Simulation summary

With TASK on r²SCAN geometries, we obtain for 4H-SiC (P63mc) at a substitutional Ti doping level of 7.6×10²⁰/cm³ (1.56% of C lattice sites) (periodically repeated neutral dopants, k site coordinated by 4 Si, r2SCAN lattice constants of the pristine host, site symmetry m, no SOC) (remark: not checked against measurements) a host-band free-carrier count per dopant of 0.00.